| Crystal | Symmetry | Theory | Formation energy [eV per atom] |
|---|---|---|---|
| LaCuAs2 | R-3m | PET-MAD-S 1.6 (machine-learned potential) | -0.62 |